compound & case & theory & remark & transition-state energy for polarization switching, relative to the initial polar state [meV per formula unit] \\
\hline
Ba-doped polar orthorhombic HfO2 (Pca2₁) with Ba on 3.12% of cation sites and charge-compensating vacancies on 1.56% of O sites & biaxially strained (+2%) (001) film, single Hf31BaO63 SQS, coherent polarization reversal through the tetragonal structure & HSE06 on r2SCAN+rVV10 geometries & not checked against measurements; the tetragonal structure is no minimum here, so the path may pass by others & 59.0 \\